α-cristobalite SiO$_{2}$(101) with 4.9 Q³ silanols/nm², Cl atom (in Cl3H2NTa; bonded to Ta; accepting an H bond from O; one of 3 alike) of the adsorbed product of the step O-TaCl4* + NH3 → O-TaCl3(NH2)* + HCl (earlier: TaCl5 binds at O-H and loses Cl as HCl), coverage = 0.61/nm2; HSE06 ΔSCF on r2SCAN+rVV10 geometries (remark: its lab check passed, but had no case like this; the product may have lower forms); Cl 2p3/2 BE (vs. E$_{vac}$ of the adsorbate-free surface, one-point calibration to experiment): 204.63 eV
Be-Ge co-doped h-BN-like GaN (8.33% Be, 8.33% Ge of cation sites), constrained to be planar, zero stress, one Ga$_{40}$Be$_{4}$Ge$_{4}$N$_{48}$ special quasirandom structure (SQS); r2SCAN+rVV10 (remark: not checked against measurements); cell parameter a: 3.250 Å; cell parameter c: 4.750 Å
monoclinic zirconia, Ru on the Zr site (Ru$_{\mathrm{Zr}}$), charge -1, spin 1/2, about C1 symmetry, nucleus: O with 3 Zr at 2.13 to 2.28 Å and 1 Ru at 2.23 Å, 2.23 Å from the atom with the most spin; r2SCAN on HSE06 geometries; ¹⁷O quadrupolar coupling constant C$_{Q}$: -2.03 MHz; Voronoi spin population of the atom: 0.013 electrons
[WCl(OH)$_{4}$(H$_{2}$O)]⁻ in aqueous solution, triplet state, octahedral geometry; ωB97M-V/SMD//B3LYP-D4 with 12 explicit outer waters; total charge on the outer waters from IAO population analysis: -0.22 e
HfAl$_{3}$ in I4/mmm, C–vacancy complex (C$_{\mathrm{i}}$–Vac$_{\mathrm{Hf}}$), D0_22 structure; PBEsol (remark: not checked against measurements; probably only metastable against splitting into two defects); ΔE$_{f}$ relative to the most stable C site (Al-rich limit set by E$_{f}$ = 0 for a native defect): 0.84 eV; ΔE$_{f}$ relative to the most stable C site (Hf-rich limit set by E$_{f}$ = 0 for a native defect): 3.06 eV; formation energy above that of the most favorable C site, for chemical potentials at the middle of their allowed range: 1.95 eV
tetragonal (P42/nmc) HfO2 with La on 6.25% of the cation sites and Nb on 6.25% of the cation sites, clamped to the polar phase's (001) plane at 0% biaxial strain, in its own lowest orientation, one quasi-random Hf28La2Nb2O64 cell; HSE06 on r2SCAN+rVV10 geometries (remark: not checked against measurements; the tetragonal cell is distorted, and is tetragonal only on average); highest occupied electronic level measured from that of the polar Pca2_1 film, with energies lined up at the anions: -0.04 eV; conduction-band offset relative to the polar Pca21 film (anion-aligned): 0.11 eV
a-InGaZnO (In:Ga:Zn = 2:1:1), O atom (neighbours Zn at 1.85 Å (which has 4 O), Zn at 1.97 Å (4 O), In at 2.19 Å (5 O), Zn at 2.28 Å (5 O); 2.81 Å from the defect) at an O vacancy with one H 2.2 Å away (charge -1; as H on metal; the missing O was bonded to 1 In and 2 Ga; the metals nearest to the vacant site are Ga at 1.0 Å, Ga at 1.8 Å, In at 2.7 Å, In at 3.0 Å and Zn at 3.4 Å); r2SCAN (remark: not checked against measurements; a learned potential made the glass; metals trap two of the electrons, and in HSE06 such forms are almost never as stable as charge +1; without the cell's charged background, about 0.2 eV higher per unit of positive charge; with the core hole its sign may differ); initial-state O 1s core-level shift (CLS) from the mean O binding energy in the defect-free film: -0.13 eV; initial-state ΔBE(O 1s) vs. the same atom without the defect: -0.80 eV
gallium arsenide in F$\bar{4}$3m, interstitial beryllium at the 90° Shockley partial with an arsenic core, Burgers vector 1/6⟨112⟩, line along ⟨110⟩, glide plane (111), core structure: glide set, with the double-period reconstruction, one defect per 16.0 Å of line; HSE06 on r2SCAN geometries (remark: not checked against measurements; includes the potential of a charged line, which depends on the cell); (0/-2) transition level above the bulk valence band maximum for the defect at the dislocation core: 0.52 eV; (-2/-3) transition level above the bulk valence band maximum for the defect at the dislocation core: 1.02 eV
non-crystalline GeS$_{2}$, one NH3 molecule, at one cell's bottleneck, in a ring of 9 Ge and 9 S atoms, centred 2.21 Å from the nearest atom of the undisturbed glass, closest contact N to Ge 2.17 Å, at the transition state; r2SCAN+rVV10 (remark: a learned potential made the glass; a lower path may be missing; the top is approximate, as no saddle converged); QTAIM charge of the molecule: 0.13 e; largest bond distance within the molecule: 1.025 Å; maximum displacement magnitude among the glass matrix atoms: 0.89 Å; distortion energy of the glass matrix: 0.94 eV
PSG with a 1:8 P:Si atomic ratio (modeled as Si$_{32}$P$_{4}$O$_{74}$), reaction P-O + H2S → P-SH + H-O of one molecule with one P-O bond, local environment of one typical 1.56 Å bond: 4 O around the attacked P, 1 P and 1 Si around the departing O, with a 153° bond angle at the latter; PBE0-D3(BJ) on r2SCAN+rVV10 geometries (remark: the glass is a bond-switching model); calculated band gap at Γ of the host cell before the molecule is added: 7.85 eV; calculated E$_{g}$(Γ) of the cell in the reactant complex: 6.21 eV; calculated E$_{g}$(Γ) of the product cell: 7.07 eV
molybdenum in Im$\bar{3}$m, substitutional Mn-Mn pair on Mo sites, 108-site supercell, 2.78 Å apart, on lattice sites 2.73 Å apart, sharing no host neighbours, parallel moments; r2SCAN; relaxation volume difference ΔΩ$_{rel}$ (pair minus sum of isolated defects): -0.2 Å^3; max. displacement of a matrix atom: 0.04 Å; q$_{Bader}$(Mn): 0.23 e; d$_{min}$(Mn-Mo): 2.72 Å; off-center displacement of Mn: 0.02 Å
interstitial H near the interface of HfO$_{2}$/SiO$_{2}$ on Si(110), 6.5 Å into Si from interface 1, upper Si(110)/SiO$_{2}$ interface, 2 Si bonds at q = +1, 1 Si bonds at q = -1; r2SCAN (remark: one site in one model; the same calculation in HSE06 missed its lab check); thermodynamic transition level ε(+1/-1) relative to the Si valence band maximum: 0.57 eV